{"formula": "gaseous Rh(OMe)⁻", "case": "doublet, anion of: methoxorhodium", "xc": "ωB97X-D3(BJ)", "remark": "a ground state's spin is unsure", "E_ZPE [eV]": 1.074, "min. harmonic vib. freq. [cm^-1]": 132, "largest harmonic wavenumber [cm^-1]": 2908}
{"formula": "reaction Ti(CH2)(CH3)Cp2* → Ti(CH3)Cp2* + CH2* on Al-terminated Al3Ti(110)", "xc": "harmonic transition-state theory on optB88-vdW//rev-vdW-DF2", "remark": "the same calculation in rev-vdW-DF2 missed its lab check on barriers; no saddle was found on the path", "log10(kf/s⁻¹) at 200 °C": 9.6, "log10(kf/s⁻¹) at 300 °C": 10.6, "log10(kf/s⁻¹) at 400 °C": 11.4, "log10(k_rev/s⁻¹) at 300 °C, per site at unit coverages": 10.4}
{"formula": "bare Cu(111) surface", "case": "reaction [C6H13S]* + HfCl4 → Cl* + [C6H13S]HfCl3 at a full inhibitor layer of hexanethiol (bound by HexSH → C6H13S* + ½ H2; 6.1 per nm²), 1.48 nm² cell, gas at 10 Pa", "xc": "transition-state theory on r²SCAN+rVV10", "remark": "not checked against measurements; from a constrained structure, not a true saddle; with estimated vibrations", "log10 of the attempt frequency for reaction from the adsorbed state in s⁻¹ at 250 °C": 12.7, "log10 of the forward rate constant from the adsorbed state (s⁻¹) at 250 °C": -18.7}
{"formula": "Ru2Si", "sg": "Pnma, no. 62", "case": "chlorine at the ruthenium position, the 4c Ru site whose nearest neighbor is Si at 2.45 Å", "xc": "RPBE + defect scattering theory", "remark": "not checked against measurements", "average residual resistivity per at.% over crystal directions, dilute limit [μΩ cm per at.%]": 44.9}
{"formula": "the gas-phase dissociative ionization e⁻ + SiHFBr → SiFBr + H⁺ + 2 e⁻", "xc": "CCSD(T)//ωB97X-D3(BJ)", "remark": "not checked against measurements", "0 K thermochemical threshold energy [eV]": 15.48}
{"formula": "formation of [Nb(C6H6O7)(OH)3] from [NbO(OH)3(H2O)2] and C6H8O7 in aqueous solution with release of 3 H2O", "case": "ligand, in any protonation state: citrate", "xc": "ωB97M-V/C-PCM//B3LYP-D4 with no outer waters", "remark": "not checked against measurements, and ωB97M-V/SMD's mean absolute error on binding constants is 8.1 log units", "log10(Keq) at T = 25 °C": 8.6}
{"formula": "appearance of Br⁺ from gaseous TiClBr2 under electron impact (co-products: TiClBr + 2 e⁻)", "xc": "B2GP-PLYP-D3(BJ)//ωB97X-D3(BJ)", "remark": "not checked against measurements", "0 K thermochemical threshold energy [eV]": 15.49}
{"formula": "wurtzite gallium nitride", "sg": "P63mc, no. 186", "case": "rhodium at the gallium position, net spin 2 μB at charge 0 and 3 μB at charge -1", "xc": "HSE06 hybrid DFT", "remark": "such energies were too low in their lab check", "vertical optical emission energy, conduction band to defect, charge 0 before capture [eV]": 0.51, "vertical optical transition energy for electron ionization at q = -1 [eV]": 1.81, "vertical emission energy for recombination of a valence band hole with the defect in charge state -1 [eV]": 1.41, "E_abs for hole photoemission to the valence band from q = 0 (vertical) [eV]": 2.70}